Computed values

With r2SCAN+rVV10//rev-vdW-DF2, we obtain for NH adsorbed on Si-terminated ZrSi2(021) (axes c < a < b) (remark: the same calculation in rev-vdW-DF2 missed its lab check) a formation energy ΔE_f with respect to gaseous NH₃ and H₂ of -0.97 eV.
Calculations on Pd–Al vacancy pair in Pd₂Al₃ intermetallic in P3̄m1 with RPBE (remark: the same calculation in r2SCAN missed its lab check on diffusion in compounds; a lower path may exist) yield a migration barrier in the basal plane of 1.01 eV, a sum of defect formation energy and basal-plane migration barrier, stoichiometric crystal at 300 °C of 3.44 eV, a migration energy E_m (∥ c) of 1.31 eV and an activation energy for diffusion along c (formation + migration), stoichiometric crystal at 300 °C of 3.74 eV.
Calculations on an O atom (bonded to 2 Ga and 1 Zn; 3.81 Å from the defect) at interstitial H (charge -1; as a hydroxyl; nearest metals Ga at 2.6 Å, Zn at 2.7 Å, Ga at 3.1 Å, Ga at 3.2 Å and Ga at 3.3 Å) in amorphous Ga-Zn mixed oxide with a molar Ga-to-Zn ratio of 5:1 with r²SCAN (remark: such values missed their lab check; a learned potential made the glass; metals trap two of the electrons, and in HSE06 such forms are almost never as stable as charge +1; includes a lasting rearrangement of the glass) yield an oxygen-17 quadrupolar coupling C_Q of 5.44 MHz and a quadrupole asymmetry parameter η of 0.07.
With harmonic transition-state theory on RPBE//rev-vdW-DF2, we obtain for the reaction CH2CH* → CH2C* + H* on Ni/Si-terminated NiSi(111) a log10 of the forward rate constant in s⁻¹ at 200 °C of -6.7, a log10 of the forward rate constant in s⁻¹ at 300 °C of -3.2, a log10 of the forward rate constant in s⁻¹ at 400 °C of -0.7 and a 300 °C reverse rate constant per site at unit coverages, log10(k/s⁻¹) of 0.4.
With rev-vdW-DF2, we obtain for AlCl₃ on H-covered Co(0001) (θ_H = 1 ML, fcc hollows) (molecular adsorption, coverage 1.19 nm⁻²) (remark: not checked against measurements; counts from the monomer, though the vapour can be largely dimers) an E_slab+ads − E_slab − E_ads,free of -0.50 eV.
Calculations on initially bare Si0.5Ge0.5(100), with buckled dimers (p(2×2)), after adsorbing 4.9 HF per nm² (lateral cell area of 1.23 nm²) with r2SCAN+rVV10 (remark: a rebuilt layer, which a real surface needn't reach; one random arrangement of the alloy) yield a ⟨q_Bader⟩, added H, CN_Ge = 1 of -0.28 e and a mean length of the H-Ge bonds formed by added H with Ge coordination number 1 of 1.532 angstrom.
Calculations on one CO molecule in Si₂₇C₁₈O₄₅H₅₄ model of porous organosilicate glass (SiCOH) with two methyls for every three silicon atoms (transition-state structure in one cell's limiting constriction, whose centre lies 3.03 Å from the nearest atom of the undistorted network, shortest contact 2.97 Å from guest O to host H) with r2SCAN+rVV10 (remark: the glass is a bond-switching model; the gas only turns or shifts at the saddle; the top is approximate, as no saddle converged) yield a net charge of the molecule from Bader analysis of -0.01 e, an intramolecular bond distance of 1.136 angstrom, a maximum displacement d_max of any glass atom of 0.15 angstrom and a glass strain energy of 0.00 eV.
With r2SCAN-D4/SMD//B3LYP-D4, we obtain for the aqueous cleavage of the Si-N bond of Si(OH)3-NH2 (a cluster model of silicon nitride) by water (4 further explicit waters, in pure water, associative path) (remark: this method missed its lab check; the change with temperature is unreliable; ωB97M-V's Si-N barriers are far below those from measured etch rates) a log10(k_Eyring/s⁻¹) per bond at 80 °C in pure water of 6.0 and a log10(k_Eyring/s⁻¹) per bond at 160 °C in pure water of 5.3.
With r²SCAN, we obtain for oxygen vacancy (V_O) in amorphous InGaZnO₄ quenched at 3 K/ps (168-atom supercell, sample 8) (remark: a learned potential made the glass; not checked against measurements) a mean energy over all O sites relative to the most stable form found, charge +2, each only locally relaxed of 1.63 eV and a standard deviation of the energy over all O sites at charge +2, each only locally relaxed of 0.63 eV.
With B2GP-PLYP-D3(BJ)//ωB97X-D3(BJ), we obtain for the gas-phase dissociation SiMe2(NHMe) → SiMe(NHMe) + CH3 (remark: not checked against measurements) an energy required to break the bond at T = 0 K of 1.99 eV.
With PBEsol + Boltzmann transport, we obtain for D023 Al3Zr in I4/mmm (D023 structure) (remark: the same calculation in r2SCAN missed its lab check) an electrical resistivity due to phonon scattering at 673 K, current along a of 20.7 micro-ohm cm, an electrical resistivity due to phonon scattering at 673 K, current along c of 42.6 micro-ohm cm and a direction-averaged phonon-limited resistivity at 673 K of 25.0 micro-ohm cm.
Calculations on the band of the Si-Si stretch of SiH3 bonded to Si (mixed with the motion of the slab's own bonds; Si-Si stretch of SiH2 bonded to two Si; one mode per cell) at the reacting site after the step Si2H6(g) → Si2H5* + H* (at two bonded surface atoms (bare Si and bare Si)) on H/Si(110) (H-capped everywhere but the reacting site) (lateral cell size 1.3 nm²) with rev-vdW-DF2 (remark: not checked against measurements; the product may have lower forms; less sure, as it couples to atoms that were held) yield an integrated IR absorption intensity per cell, polarised along the surface normal of 0.1 km/mol.
With r2SCAN with semicore states, we obtain for an O atom (bonded to 2 In, 1 Ga and 1 Zn at 1.90 to 2.63 Å) in amorphous InGaZnO_x (In/Ga/Zn molar ratio 2/2/1) (non-defective cell, melt-quench realization 6) (remark: such values missed their lab check; a learned potential made the glass) an oxygen-17 quadrupolar coupling C_Q of 4.16 MHz.
Calculations on layered hexagonal phase of Al₀.₈₃Sc₀.₁₇N with an yttrium cation fraction of 8.33%, constrained to stay flat (zero external stress, random alloy modelled by one Al₃₆Sc₈Y₄N₄₈ SQS) with r2SCAN+rVV10 yield a CN_eff(Al) of 4.5, an average bond distance of Al to its bonded neighbors of 1.972 angstrom, a CN_eff(Y) of 4.9, an average bond distance of Y to its bonded neighbors of 2.211 angstrom, a CN_eff(Sc) of 4.8 and an average bond distance of Sc to its bonded neighbors of 2.105 angstrom.
Calculations on the midpoint of 1/3[11̄00] slip on (0001) in random hcp Ru₀.₉₁₇Pt₀.₀₈₃ (without solute segregation) with RPBE on r2SCAN geometries (remark: not checked against measurements) yield a generalised stacking-fault energy (GSFE) of 793 mJ/m².
Calculations on a bilayer of MoSSe (S-Mo-Se from the bottom) with its upper layer shifted 5/12 of the cell's long diagonal from AbA AcA stacking (sites lettered from the bottom, anions in capitals, AbA BaB is at 1/3) with r2SCAN+rVV10 (remark: not checked against measurements) yield a ΔE relative to AbA BaB stacking of 9.72 meV per unit cell, a vertical distance between the nearest atomic planes of adjacent layers of 3.244 angstrom and a potential step (top vacuum minus bottom vacuum) of 1396.2 mV.